Computed values

r²SCAN+rVV10 gives Br-covered Mo(100) at a coverage of 15.2 Br atoms/nm², starting from the clean surface (A = 0.79 nm² per surface cell) (remark: a rebuilt layer, which a real surface needn't reach; from a provisional projection; r2SCAN+rVV10's magnetism here may be an artefact) a mean Br-Mo ICOHP (added Br bonded to 1 Mo) of -4.20 eV and a mean Br-Mo bond order ICOBI (added Br bonded to 1 Mo) of 0.88.